We ran PBEsol on ordered In0.625Sc0.375N [P222] and found that its harmonic mean of the directional hole effective masses is 1.652 mₑ and its relative energy vs. Cmm2 ordering is 3.549 meV/atom. When Pb3ZrO5 [I4/mcm] is calculated with RPBE+U, the harmonic mean of the directional hole effective masses is 0.516 mₑ.